With WC, we obtain for the (11-20) face of STeZn₂ (No. 160) (4.0 Å slab) a theoretical bandgap of 2.9 eV. Experiment gives bulk ZnS0.5Te0.5 (alloy) a band gap of 2.36 eV.

Calculations on the (100) surface of CuGaAl (P4/nmm) (22.4 Å film) with r2SCAN meta-GGA yield a theoretical bandgap of 0.0 eV.